the reaction Ru(C2H5)Cp(CO)* → Ru(C2H5)(Cp)* + CO* on Ru(0001) by optB88-vdW//rev-vdW-DF2 (remark: the same calculation in rev-vdW-DF2 missed its lab check) -> activation barrier from the adsorbed reactant 0.12 eV
the gas-phase reaction SnMe3(OSiH3) → SnMe3 + OSiH3 by a collision-limit estimate on ωB97M(2)//PBE0-D3(BJ) (remark: not checked against measurements) -> log10 of an upper bound on the high-pressure rate constant in s⁻¹ (200 °C) -29.9, log10 of an upper bound on the high-pressure rate constant in s⁻¹ (300 °C) -21.5, log10 of an upper bound on the high-pressure rate constant in s⁻¹ (400 °C) -15.6
Cl in place of Ir at the IrAl(110) / TaN(0001) (WC-type, Ta-terminated) coincidence interface, most stable site, solute coverage 1 atom per 1.14 nm², 9:16 coincidence cell, 5.9° rotation, TaN strained -0.4% and -4.2% by r2SCAN (remark: an idealized interface, with no sites tried inside the TaN) -> shortest Cl-Ta distance from the solute 2.33 Å, shortest Cl-Al distance from the solute 2.55 Å, shortest Cl-Ir distance from the solute 3.10 Å, Voronoi volume of the Cl solute 14.9 Å³
alpha-cristobalite SiO₂ (101) surface, single silanol coverage 4.9 /nm², reaction O-SiMe2(NMe2)* + O3 → O-SiMe2(NMeCH2-OOOH)* (oxidant's insertion; following O-H* + SiMe2(NMe2)2 → O-SiMe2(NMe2)* + HNMe2; the grafted Si is bonded to one O of the surface), periodic surface cell, 1.63 nm² by transition-state theory on rev-vdW-DF2//r2SCAN+rVV10 (remark: not checked against measurements; a lower path may exist; one determinant describes ozone poorly) -> log10 of the rate of crossing the barrier in s⁻¹ (from the gas at 1 Torr, per free site, 300 °C) 4.5, log10 of the rate of crossing the barrier in s⁻¹ (from the gas at 1 Torr, per free site, 400 °C) 4.1
Al3Sc in Pm-3m, Nb on Sc's site at the superlattice intrinsic stacking fault on (111), with a shift of 1/3[-1-12] by r2SCAN -> Bader charge of Nb (on the site nearest the fault plane) -0.11 e, distance from Nb to its nearest atom (on the site nearest the fault plane) 2.828 Å, Bader charge of Nb (far from the fault) -0.15 e, distance from Nb to its nearest atom (far from the fault) 2.863 Å, relaxation volume (far from the fault) -7.0 Å³
reaction cyclo[CH(Si)CHCHCHCH]* → (Cp)* + Si* on Ni-terminated δ-Ni2Si(100) (axes b < a < c) by harmonic transition-state theory on RPBE//rev-vdW-DF2 -> log10 of the forward rate constant in s⁻¹ (200 °C) 7.1, log10 of the forward rate constant in s⁻¹ (300 °C) 8.3, log10 of the forward rate constant in s⁻¹ (400 °C) 9.1
gaseous Ru(O2CH)3, name: tris(formato)ruthenium by B2GP-PLYP-D3(BJ)//ωB97X-D3(BJ) (remark: not checked against measurements) -> vertical ionization energy 9.05 eV, adiabatic ionization energy 8.85 eV, vertical electron affinity 1.96 eV, adiabatic electron affinity 2.25 eV, anion vertical detachment energy 2.56 eV
layered hexagonal (held flat) GaN with Sb on 8.33% of the cation sites, stress-free, one quasi-random Ga44Sb4N48 cell by PBEsol (remark: the same calculation in HSE06 missed its lab check) -> computed band gap (counting any defect levels) 0.71 eV
aqueous cleavage of the Si-O bond of Si(OH)3-OAs(OH)2 (a cluster model of arsenic-doped oxide) by water, 3 additional explicit water molecules, pure water, associative mechanism by ωB97M-V/SMD//B3LYP-D4 (remark: this method missed its lab check; in ωB97M-V/SMD it lies below a neighboring minimum, so is no barrier from that side) -> Gibbs energy of the second transition state relative to the separated reactants (H transfer, 25 °C) 76.7 kJ/mol
single Li atom on free-standing ML 1T-PtSe₂ with a top-bottom Se vacancy pair at the shortest possible separation by HSE06+rVV10 on r2SCAN+rVV10 geometries (remark: the same calculation in r2SCAN+rVV10 missed its lab check; may not be converged) -> energy relative to the free atom (at the transition state for passing through) -2.17 eV, energy relative to an adatom on the pristine sheet (at the transition state for passing through) -0.17 eV
the gas-phase reaction ZrCl3(O2CH) → ZrHCl3 + CO2 by transition-state theory on r2SCAN-D4//PBE0-D3(BJ) (remark: not checked against measurements; the saddle lies below the separated products) -> log10 of the high-pressure rate constant in s⁻¹ (200 °C) -5.2, log10 of the high-pressure rate constant in s⁻¹ (300 °C) -2.0, log10 of the high-pressure rate constant in s⁻¹ (400 °C) 0.3
NbSiAs in P4/nmm, r2SCAN structure by r2SCAN with spin–orbit coupling + Boltzmann transport with a constant relaxation time (remark: the same calculation in r2SCAN missed its lab check on Hall coefficients for a constant mean free path; the mean Hall coefficient's sign depends on the scattering that is assumed) -> ordinary weak-field Hall coefficient at 295 K (negative if electron-like) (field along a) -13.7 ×10⁻¹⁰ m³/C, ordinary weak-field Hall coefficient at 295 K (negative if electron-like) (field along c) -27.9 ×10⁻¹⁰ m³/C, ordinary weak-field Hall coefficient at 295 K (negative if electron-like) (averaged over directions) -18.4 ×10⁻¹⁰ m³/C
beta-silicon nitride, As-for-N substitution (As(N)), N site in a shell of 3 Si, mean radius 1.74 Å, charge states -1 and -2 with net moments of 1 μB and 0 μB respectively, the -1 state being metastable by DD-r2SCAN (remark: one charge is never the lowest (negative U); such values missed their lab check) -> vertical emission energy if radiative (electron capture at charge -1) 1.61 eV, vertical photoionization energy (electron release from charge -2) 3.59 eV, vertical emission energy if radiative (hole capture at charge -2) 3.36 eV, vertical photoionization energy (hole release from charge -1) 5.34 eV
AlN (wurtzite), Sr content 4.17% and Sn content 4.17% of cation sites, zero stress, single Al₄₄Sr₂Sn₂N₄₈ SQS, monodomain state by HSE06 (remark: not checked against measurements) -> elastic constant C11 363 GPa, elastic constant C12 134 GPa, elastic constant C13 110 GPa, elastic constant C33 343 GPa, elastic constant C44 108 GPa
unsupported (011) nanosheet comprising 8 cationic layers of orthorhombic Pca21-HfO₂, ε_biaxial = +1.5%, bare slab, polar axis ∥ [001] by r2SCAN+rVV10 (remark: not checked against measurements; it may have no barrier to the lower form; only metastable) -> mean cation Bader charge in cation layer 1 (counted from the polarization's positive face) 2.57 e, mean cation Bader charge in cation layer 2 (counted from the polarization's positive face) 2.66 e, mean cation Bader charge in cation layer 3 (counted from the polarization's positive face) 2.65 e, mean cation Bader charge in cation layer 4 (counted from the polarization's positive face) 2.65 e, mean cation Bader charge in cation layer 5 (counted from the polarization's positive face) 2.65 e, mean cation Bader charge in cation layer 6 (counted from the polarization's positive face) 2.66 e
cyclo[CH₂CH₂CH₂CH₂CH₂]* → cyclo[CH₂CH₂CH₂CH₂CH]* + H* on Al-terminated θ-CuAl₂(001) by harmonic transition-state theory on RPBE//rev-vdW-DF2 (remark: the reactant is unbound in this method, so this means little) -> log10 of the forward rate constant in s⁻¹ (200 °C) -2.4, log10 of the forward rate constant in s⁻¹ (300 °C) 0.1, log10 of the forward rate constant in s⁻¹ (400 °C) 1.8
P4mm KNbO₃(001) ferroelectric capacitor with RuO₂-terminated SrRuO₃(001) top and bottom electrodes in short circuit, ferroelectric thickness 17 cation layers, KO terminal planes, cubic perovskite SrRuO₃ contacts strained to match the film, ideally abrupt interfaces, one domain by spin-polarized r2SCAN+rVV10 on geometries relaxed without spin (remark: the same calculation in r2SCAN+rVV10 missed its lab check; sensitive to spin; includes any change in the interface's bonding) -> change in the electron barrier on polarization switching (pointing away from the electrode minus toward it) 0.83 eV
3-atom Sb cluster on bare β-Mo₂N(001), lowest total energy among the structures sampled, no cluster-surface reaction by r2SCAN+rVV10 (remark: this method missed its lab check; the slab's magnetism may be an artefact) -> binding energy per atom against isolated adatoms (positive if bound) -0.65 eV, energy to detach one atom as an isolated adatom -0.19 eV, binding energy per atom against free atoms (positive if bound) 4.07 eV
a-In–Ga–Zn–O with cation ratio In:Ga:Zn = 1:1:4, In atom (bonded to 6 O at 2.13 to 2.36 Å), quenched structure 4, no defects by LAK on r2SCAN geometries (remark: such values missed their lab check, which had only other elements; a learned potential made the glass) -> quadrupole coupling C_Q of ¹¹⁵In -193 MHz
wurtzite GaN alloyed with Sc at 4.17% of the cation sites, stress-free, Ga₄₆Sc₂N₄₈ SQS supercell, one configuration by r2SCAN+rVV10 (remark: not checked against measurements) -> static permittivity perpendicular to c (at fixed strain) 9.70, static permittivity along c (at fixed strain) 10.79
gaseous WCp⁻, triplet, anion of: (cyclopentadienyl)tungsten by r2SCAN-D4//ωB97X-D3(BJ) (remark: a ground state's spin is unsure) -> electronic energy of the quintet relative to the triplet 0.26 eV, electronic energy of the septet relative to the triplet 0.04 eV
Pd2Al3 in P-3m1, D513 structure, in tension along [0001], other stresses relaxed by RPBE -> true tensile stress (at 1% tensile strain) 1.92 GPa, true tensile stress (at 2.5% tensile strain) 4.51 GPa, true tensile stress (at 5% tensile strain) 7.70 GPa, true tensile stress (at 7.5% tensile strain) 9.91 GPa, true tensile stress (at 10% tensile strain) 11.4 GPa, true tensile stress (at 12.5% tensile strain) 12.6 GPa
fluorine-passivated β-Ga₂O₃(010) with 11.6 fluorine atoms per nm², ligand transfer F* + TiCl4 → Cl* + TiFCl3, which hands Cl to a top Ga atom (originally bonded to 3 F and 2 O; already with 1 Cl in place of as many F), 1.37 nm^2 surface supercell by transition-state theory on HSE06-D3(BJ)//r2SCAN+rVV10 (remark: r2SCAN+rVV10 missed its lab check on barriers; a higher saddle may lie on the way; a lower path may exist; the surface is metastable, as it has a lower form) -> log10 of the rate of crossing the barrier in s⁻¹ (from the gas at 1 Torr, per free site, 250 °C) 3.9, log10 of the rate of crossing the barrier in s⁻¹ (from the gas at 1 Torr, per free site, 350 °C) 3.2, log10 of the rate constant of crossing the barrier in s⁻¹ (from the adsorbed state, 150 °C) 2.6, log10 of the rate constant of crossing the barrier in s⁻¹ (from the adsorbed state, 250 °C) 4.4, log10 of the rate constant of crossing the barrier in s⁻¹ (from the adsorbed state, 350 °C) 5.5
the gas-phase reaction YCl3 + H2O → YCl2(OH) + HCl by CCSD(T)//PBE0-D3(BJ) (remark: not checked against measurements) -> reaction enthalpy at 298 K 35.7 kJ/mol
gaseous VO⁺, triplet, cation of: vanadium monoxide by ωB97X-D3(BJ) -> V-O distance 1.521 Å
low-density amorphous InGaZnO₄ (5.24 g/cm³), O atom (bonded to 2 In and 1 Zn; 2.08 Å from the defect) at an O vacancy holding one H (charge -1; as H on metal; the missing O was bonded to 1 In and 2 Zn; nearest metals In at 1.7 Å, Zn at 1.8 Å, Zn at 1.9 Å, Zn at 2.5 Å and Zn at 3.2 Å) by LAK on r2SCAN geometries (remark: such values missed their lab check; a learned potential made the glass; metals trap two of the electrons, and in HSE06 such forms are almost never as stable as charge +1) -> quadrupole coupling C_Q of ¹⁷O 2.77 MHz
a-Al₂O₃/SnO(001) heterostructure, O atom (bonded to 4 Al at 1.79 to 2.17 Å; 5.7 Å into the amorphous Al2O3 from the interface) in a stack by r2SCAN ΔSCF on HSE06+D3(BJ) geometries (remark: atoms' shifts narrowly missed their lab check; one small model of the interface; includes this model's interface dipole) -> core-level O 1s binding-energy shift (relative to the mean line inside the SnO) 1.81 eV
O vacancy with added S near the amorphous SiO₂/amorphous InGaZnO₄ interface (model 2), in the amorphous InGaZnO₄, 0.5 Å away from interface 1 by HISS (remark: one site in one model; includes a wider rearrangement of the stack; a lower structure may be missing; not checked against measurements) -> passivation reaction energy (negative if exothermic) exchanging atoms with orthorhombic S8 (Fermi level at mid-gap of amorphous InGaZnO4) 0.53 eV, passivation reaction energy (negative if exothermic) from H2S, releasing H2 (Fermi level at mid-gap of amorphous InGaZnO4) 1.02 eV
I in place of one Si atom 2.1 Å below the Ru/Si-terminated CsCl-type RuSi(110) surface by BEEF-vdW on rescaled rev-vdW-DF2 geometries (remark: the same calculation in rev-vdW-DF2 missed its lab check on pure metals) -> substitution energy (I taken from gaseous HI minus ½ H2, Si returned to solid Si) 5.22 eV, segregation energy (from the like site 4.2 Å deep, negative if this site is favored) -0.07 eV
Σ29 (730)[001] symmetric tilt grain boundary in bcc Mo by RPBE (remark: not checked against measurements) -> work of separation 3.87 J/m²
bare W(110), reaction Ru(EtCp)2 → C14H17Ru* + H* (by C-H scission; Ru(EtCp)2 = bis(ethylcyclopentadienyl)ruthenium) at a full inhibitor layer of trimethoxy(propyl)silane (bound by Si(nPr)(OMe)3 → SiC5H13O2* + CH2O* + ½ H2; 2.0 per nm²), less one molecule per cell,, 1.48 nm² cell, gas at 10 Pa by transition-state theory on rev-vdW-DF2//r2SCAN+rVV10 (remark: not checked against measurements; the reference layer relaxed to a lower form; with estimated vibrations) -> Arrhenius activation energy of the reaction from the adsorbed state (250 °C) 0.29 eV, log10 of the rate constant of the reaction from the adsorbed state in s⁻¹ (250 °C) 10.3, log10 of the reverse rate constant in s⁻¹ (250 °C) 4.1, log10 of the reaction probability per collision (250 °C) 0.0
polar orthorhombic ZrO₂ containing Sn on 6.25% of cation sites and uncompensated V_O on 3.12% of O sites, σ = 0, one Zr₃₀Sn₂O₆₂ SQS supercell, coherent polarization reversal with polar/spacer layer exchange by PBEsol (remark: the same calculation in r2SCAN+rVV10 missed its lab check; real films switch at far lower fields) -> intrinsic coercive field from the path's steepest slope (forward) 8.3 MV/cm, intrinsic coercive field from the path's steepest slope (backward) 3.7 MV/cm